Simulation summary

| compound | symmetry | method | lattice constant a [Å] | lattice constant b [Å] | lattice constant c [Å] | density [g/cm³] | mean distance to the nearest neighbour [Å] | shortest distance from O to its first shell of neighbours [Å] |
|---|---|---|---|---|---|---|---|---|
| VCoO4 | Cmmm | r2SCAN meta-GGA | 6.167 | 6.247 | 2.829 | 5.299 | 1.871 | 1.865 |